r2SCAN+U gives VCaF4 (space group I41md) an electron effective mass of 0.59 electron masses. DFT-r2SCAN gives PuCr2K2S6 (space group C2/m) an electron effective mass of 3.70 electron masses. r2SCAN+rVV10 predicts that UTl2NaS4 (space group P2/m) has an electron effective mass of 8.10 electron masses. r2SCAN+U predicts that CoCrO4·H2O (space group C2/c) has an electron effective mass of 3.70 electron masses.